Simulation summary

Within r2SCAN+rVV10, a (010)-oriented surface of FeC6H2O4N2·2H2O in P-1 (terminated by H over O, H and O) is found to have a moment within spheres of topmost atoms (Fe) of 3.60 μB.
Within r²SCAN, a (110)-oriented surface of In2Sc5Te2 in Cmce (terminated by half a plane of Sc over Sc and In) is found to have a moment within spheres of topmost atoms (Sc) of 0.64 μB.
A (011)-oriented surface of Bi2TiZr3 in Immm (terminated by half a plane of Ti over Bi) was studied in r²SCAN, where its moment within spheres of topmost atoms (Ti) equals 1.22 μB.
A (11-1)-oriented surface of SRO (SrRuO3) in P2_1/m (terminated by O over O and Ru) was studied in r²SCAN, where its moment within spheres of topmost atoms (O) equals 0.34 μB and its moment within spheres of topmost atoms (Ru) equals 0.08 μB.
A (010)-oriented surface of Ga2O8V3 in Cmce (terminated by O over V) was studied in r²SCAN, where its moment within spheres of topmost atoms (V) equals 0.69 μB.
The (100) surface of YFe4Ge2 in P42/mnm (ending in Ge over Fe) was studied in r²SCAN, where its moment within spheres of topmost atoms (Fe) equals 2.81 μB.
The (101) surface of FeGa5 in I4/mcm (ending in half a plane of Ga over Ga) was studied in r²SCAN, where its moment within spheres of topmost atoms (Fe) equals 2.41 μB.
A (111)-oriented surface of cubic Laves phase Fe2Lu (terminated by half a plane of Fe over Lu) was studied in r²SCAN, where its moment within spheres of topmost atoms (Fe) equals 2.70 μB and its moment within spheres of topmost atoms (Lu) equals 0.28 μB.
A (0001)-oriented surface of Ca2MnPt3 in R-3m (terminated by half a plane of Mn over Ca) was studied in r²SCAN, where its moment within spheres of topmost atoms (Mn) equals 4.16 μB.
A (100)-oriented surface of AgO7P2V in P2_1/c (terminated by O over O and P) was studied in r2SCAN+U, where its moment within spheres of topmost atoms (V) equals 1.55 μB.
A (10-17)-oriented surface of rhombohedral chromium(III) bromide (terminated by Br over Br, Br, Cr, Br and Cr) was studied in r2SCAN+U+rVV10, where its moment within spheres of topmost atoms (Cr) equals 2.80 μB.
A (110)-oriented surface of B2 MnRh (terminated by MnRh over MnRh) was studied in r²SCAN, where its moment within spheres of topmost atoms (Mn) equals 4.09 μB.
A (101)-oriented surface of Ni2O4Zn in I4_1/a (terminated by half a plane of Ni over Zn) was studied in r²SCAN, where its moment within spheres of topmost atoms (Ni) equals 1.44 μB.
A (10-14)-oriented surface of 9R-barium ruthenate (terminated by half a plane of O over Ru) was studied in r²SCAN, where its moment within spheres of topmost atoms (Ru) equals 0.48 μB.
A (111)-oriented surface of cobalt difluoride (CoF2) in Fm-3m (terminated by F over Co) was studied in r2SCAN+U, where its moment within spheres of topmost atoms (Co) equals 2.70 μB.
Within r2SCAN+U, a (001)-oriented surface of F4MnSr in I4_1/a (terminated by 2 F over SrMn) is found to have a moment within spheres of topmost atoms (Mn) of 4.08 μB.